* Cu₆TaVTe₈ (space group P4̄m2): PET-OMat-S (machine-learned potential) bulk modulus 30 GPa
* Ca₃Ga₂Sb₄ (space group C2/c): r2SCAN volume 29.8 Å³/atom